Computed values

| Crystal | Symmetry | System | Theory | Remark | Result |
|---|---|---|---|---|---|
| A-lanthanum oxide | - | V(O) | the study of a defect in DD-RSH-CAM (on r2SCAN's structures) | - | DD-RSH-CAM depth of the anion-vacancy donor level below the CBM 1.21 eV; DD-RSH-CAM energy separation between the deepest defect level and the nearer of the VBM and CBM 1.83 eV |
| tetragonal ZnBe(CN2)2 | I-42d | V(N) | the study of a defect in DD-RSH-CAM (with r2SCAN's lattice and size correction) | - | DD-RSH-CAM depth of the anion-vacancy donor level below the CBM 1.51 eV; DD-RSH-CAM acceptor transition level of the defect relative to the valence band maximum 4.68 eV; DD-RSH-CAM energy separation between the deepest defect level and the nearer of the VBM and CBM 1.51 eV |
| MgBe2N2 | P-3m1 | N vacancy | the study of a defect in DD-RSH-CAM (with r2SCAN's lattice and size correction) | - | DD-RSH-CAM depth of the anion-vacancy donor level below the CBM 1.48 eV; DD-RSH-CAM acceptor transition level of the defect relative to the valence band maximum 5.09 eV; DD-RSH-CAM energy separation between the deepest defect level and the nearer of the VBM and CBM 1.48 eV |
| monoclinic Y2O3 | C2/m | O vacancy | the study of a defect in DD-RSH-CAM (on r2SCAN's structures) | - | DD-RSH-CAM depth of the anion-vacancy donor level below the CBM 1.75 eV; DD-RSH-CAM acceptor transition level of the defect relative to the valence band maximum 6.09 eV; DD-RSH-CAM energy separation between the deepest defect level and the nearer of the VBM and CBM 2.32 eV |
| Li2SiN2 | I-42d | N vacancy | the study of a defect in DD-RSH-CAM (with r2SCAN's lattice and size correction) | - | DD-RSH-CAM depth of the anion-vacancy donor level below the CBM 2.40 eV; DD-RSH-CAM acceptor transition level of the defect relative to the valence band maximum 4.86 eV; DD-RSH-CAM energy separation between the deepest defect level and the nearer of the VBM and CBM 2.40 eV |
| orthorhombic dysprosium aluminate | - | V(O) | the study of a defect in DD-RSH-CAM (with r2SCAN's lattice and size correction) | 4f levels left out | DD-RSH-CAM depth of the anion-vacancy donor level below the CBM 3.89 eV; DD-RSH-CAM acceptor transition level of the defect relative to the valence band maximum 7.64 eV; DD-RSH-CAM energy separation between the deepest defect level and the nearer of the VBM and CBM 4.44 eV |
| cubic scandium oxide | Ia-3 | V(O) | the study of a defect in DD-RSH-CAM (on r2SCAN's structures) | - | DD-RSH-CAM depth of the anion-vacancy donor level below the CBM 2.20 eV; DD-RSH-CAM acceptor transition level of the defect relative to the valence band maximum 6.47 eV; DD-RSH-CAM energy separation between the deepest defect level and the nearer of the VBM and CBM 3.04 eV |
| YOCl | Pmmn | O vacancy | the study of a defect in DD-RSH-CAM (with r2SCAN+rVV10's lattice and size correction) | - | DD-RSH-CAM depth of the anion-vacancy donor level below the CBM 3.25 eV; DD-RSH-CAM acceptor transition level of the defect relative to the valence band maximum 7.12 eV; DD-RSH-CAM energy separation between the deepest defect level and the nearer of the VBM and CBM 4.02 eV |
| tetragonal RaMgCl4 | I4_1/a | V(Cl) | the study of a defect in DD-RSH-CAM (with r2SCAN+rVV10's lattice and size correction) | - | DD-RSH-CAM depth of the anion-vacancy donor level below the CBM 1.85 eV; DD-RSH-CAM acceptor transition level of the defect relative to the valence band maximum 6.80 eV; DD-RSH-CAM energy separation between the deepest defect level and the nearer of the VBM and CBM 1.85 eV |
| NH4RbCd2F6 | Pmn21 | F vacancy | the study of a defect in DD-RSH-CAM (with r2SCAN+rVV10's lattice and size correction) | - | DD-RSH-CAM depth of the anion-vacancy donor level below the CBM 2.12 eV; DD-RSH-CAM acceptor transition level of the defect relative to the valence band maximum 7.00 eV; DD-RSH-CAM energy separation between the deepest defect level and the nearer of the VBM and CBM 2.12 eV |
| B-type holmium oxide | - | V(O) | the study of a defect in DD-RSH-CAM (on r2SCAN's structures) | 4f levels left out | DD-RSH-CAM depth of the anion-vacancy donor level below the CBM 1.80 eV; DD-RSH-CAM acceptor transition level of the defect relative to the valence band maximum 6.09 eV; DD-RSH-CAM energy separation between the deepest defect level and the nearer of the VBM and CBM 2.31 eV |
| orthorhombic Cs2Zn3S4 | Ibam | V(S) | the study of a defect in DD-RSH-CAM (with r2SCAN's lattice and size correction) | - | DD-RSH-CAM depth of the anion-vacancy donor level below the CBM 2.63 eV; DD-RSH-CAM acceptor transition level of the defect relative to the valence band maximum 4.31 eV; DD-RSH-CAM energy separation between the deepest defect level and the nearer of the VBM and CBM 2.36 eV |